Computed values

Task: estimate the r2SCAN meta-GGA result for Zr<sub>2</sub>MoNi (#123).
Answer: average partial charge on zirconium by Bader partitioning 1.21 e, average partial charge on molybdenum by Bader partitioning -1.15 e and average partial charge on nickel by Bader partitioning -1.26 e

Q: What does r2SCAN+rVV10 give for CaGaSb (#63)?
A: The density of states at the Fermi energy is 0.083 per eV per atom.

Q: What does r2SCAN meta-GGA give for MgZrAu4 (C2/m)?
A: The nearest-neighbour Au–Au distance is 2.86 Å, the d<sub>NN</sub>(Mg–Au) is 2.86 Å and the d<sub>NN</sub>(Zr–Au) is 2.88 Å.

Task: estimate the r2SCAN+rVV10 result for C<sub>24</sub>H<sub>10</sub>N<sub>2</sub>Na<sub>2</sub>O<sub>18</sub>Zn<sub>4</sub> (#12).
Answer: b-axis hole mass m<sub>h</sub>,b 14 m_e, hole effective mass along a direction 8° from [101] 23 m_e and hole effective mass along a direction 10° from [10−1] 45 m_e